PBEsol predicts that Rb2TeCl4Br2 (I4/mmm) (-1.6% uniaxial strain along [110]) has an electron effective mass of 0.47 m_0.
revTPSS gives orthorhombic ordered Ba₀.₅Sr₀.₅PbZnN₂ (Amm2, #38) an electron effective mass of 0.22 m_0.
HSE06 gives rhombohedral Cs₅AgAs₂ (R-3m, #166) an electron effective mass of 0.21 m_0.
PBEsol predicts that hexagonal LiBa₂AgP₂ (P-6m2, #187) has an electron effective mass of 0.46 m_0.
rVV10 predicts that triclinic C₁₀H₁₂N₄O₅S (P1, #1) (remark: doubtful) has an electron effective mass of 8.69 m_0.
r2SCAN predicts that trigonal ordered In₀.₂₅Al₀.₇₅P₀.₆₂₅As₀.₃₇₅ (P3m1, #156) has an electron effective mass of 0.39 m_0.
PBEsol gives LiYbTe2 (Fd-3m) an electron effective mass of 0.32 m_0.
r2SCAN+rVV10 predicts that orthorhombic Pb₂SnS₃ (Amm2, #38) (ε_[001] = -1.5%, uniaxial) has an electron effective mass of 0.25 m_0.
rVV10 gives β-acetonitrile (C₂H₃N) (Cmc2₁, #36) (P = 4 GPa) an electron effective mass of 0.96 m_0.
r2SCAN predicts that BeMg3Se2Te2 (Pmm2) has an electron effective mass of 0.25 m_0.
optB86b-vdW gives O1-NiO2 (P-3m1) (-3% uniaxial strain along [0001]) (remark: doubtful: it relaxed to a cell whose proportions differ from the given one's by over 8%) an electron effective mass of 0.71 m_0.
HLE17 predicts that tetragonal AgInSe₂ (P4₂/m, #84) has an electron effective mass of 0.56 m_0.